Formula	Symmetry	Method	Mean atomic volume [Å³/atom]
Ba2NiC2	P-3m1, no. 164	r2SCAN	22.8
Ta3VC3	R3m, no. 160	r2SCAN	11.7